First-principles data

According to LDA, V4CuNi3 [Fmm2] has an electronic DOS in a window of about ±0.2 eV centered on the Fermi energy of 1.135 states/eV per atom. At the r2SCAN level, NbMo2Ni [R-3m] shows an electronic DOS in a window of about ±0.2 eV centered on the Fermi energy of 0.932 states/eV per atom and a mean Fermi speed of 4.104 10⁵ m/s. According to mBJ, Al5Sb3Te3 [Pmm2] has a directional harmonic mean hole mass ⟨1/mh*⟩⁻¹ of 0.816 m_0. At the HSE06 level, Cs2Ca2PAs [P4mm] shows a strong optical absorption onset E_onset at 10 μm⁻¹ of 2.909 eV, an optical reflectance for 589 nm light of 21.90 %, an index of refraction at 589 nm of 2.759, an extinction coefficient κ (λ = 589 nm) of 0.000, an index of refraction at 193 nm of 0.796 and an extinction coefficient κ (λ = 193 nm) of 1.444. At the r2SCAN level, RuNi3Al4 [P4/mmm] shows a cell length a of 5.725 Å, a cell length c of 2.965 Å, a density of 6.580 g cm⁻³ and an average nearest-neighbor distance of 2.499 Å. At the LDA level, Na2LiCa6N3Te3 [C2/m] (remark: doubtful: it includes the strain energy of another functional's geometry) shows an E_f of -1.18 eV atom⁻¹. According to PBEsol, MgLa2ZrO6 [R-3] (under biaxial strain of +1.5% in the (0001) plane, other dimensions fixed) has a directional harmonic mean hole mass ⟨1/mh*⟩⁻¹ of 1.118 m_0, a median energy of optical excitations of 7.900 eV, a total energy per atom referenced to zero strain of 6.621 meV/atom and a ⟨σ∥⟩ (tension positive) of 5.663 GPa. According to PBEsol, LiTiPtGa [F-43m] has a calculated VBM–CBM gap of 1.13 eV. At the rev-vdW-DF2 level, CoCl2 [P-3m1] shows a net spin moment of 1.00 Bohr magnetons per atom. At the HSE12 level, NaLi2AcP2 [P-3m1] (uniaxial ε_[0001] = +1.6%, ε⊥ = 0) shows a calculated VBM–CBM gap of 1.68 eV. At the r²SCAN+D3(BJ) level, monoclinic benzene (C6H6) [P21/c] shows a me* of 1.42 m_0. According to HSE06, Hf6ZrTiO2 [P4/mmm] has a cell volume per atom of 18.0 A^3/atom. According to PBEsol, δ-Al3Ni2 (under +2.25% shear between [1-100] and [0001]) has an electronic DOS in a window of about ±0.2 eV centered on the Fermi energy of 0.264 states/eV per atom, a total energy per atom referenced to zero strain of 1.937 meV/atom and a shearing stress (τ) of 2.105 GPa. According to PBEsol, AgYIn2I6 [R3] has a me* of 0.49 m_0. At the r2SCAN level, Tl2PbZn2S4 [C2/m] shows an E_f of -0.66 eV atom⁻¹. At the r2SCAN level, BaCu2P2 [I4/mmm] shows an E_f of -0.64 eV atom⁻¹.